Calculated properties

Compound  Symmetry  Functional  Rigidity modulus [GPa]  Tensile modulus [GPa]
orthorhombic WRuO₄  #65  r²SCAN+U  103  273
HgTe2  P3221  r²SCAN+rVV10  14  34
Mo3Fe2CuN  Fd-3m  r²SCAN  125  321
Ta8WOsSb2  P4mm  r²SCAN+rVV10  52  134
tetragonal BeYSi  #109  r²SCAN  87  201
rhombohedral Ca₆MgC₇O₂₁  #148  r²SCAN  35  91
CsCuSeS3  P213  r²SCAN+rVV10  7  19
CsSbAs  I-4  r²SCAN+rVV10  4  11